Task: estimate the r2SCAN+rVV10 result for the reaction O-Ti(OtBu)3* + H2O → O-Ti(OH)(OtBu)2* + tBuOH (co-reactant's ligand exchange; following O-H* + Ti(OtBu)4 → O-Ti(OtBu)3* + tBuOH; the grafted Ti is bonded to one O of the surface) on hydroxylated α-cristobalite SiO2(101) (single silanols, 4.9 OH/nm²) (1.63 nm² cell).
Answer: ΔZPE‡ relative to the adsorbed pre-reaction complex -0.06 eV, ZPE contribution to the barrier height measured from the separated reactants 0.04 eV, zero-point energy correction to the adsorption energy before reaction 0.10 eV and zero-point energy correction to the reaction energy (separated reactants to separated products) 0.10 eV

Task: estimate the r2SCAN+rVV10 result for the etch step (*Ge)SiH2F + HF(g) + H2O(g) → *GeH + H2O(g) + SiH2F2(g) (HF breaking the last Si-Ge back bond, with H2O as the proton's relay) on Ge(111), with one H on each top Ge atom (1.25 nm² cell).
Answer: vibrational zero-point correction to ΔE‡ with respect to the pre-reaction adsorption complex 0.01 eV, zero-point vibrational energy (ZPVE) contribution to the transition state energy relative to isolated reactants 0.18 eV, zero-point vibrational energy (ZPVE) correction to the coadsorption energy of the two unreacted molecules 0.17 eV and zero-point energy correction to the reaction energy from separated reactants to separated products 0.02 eV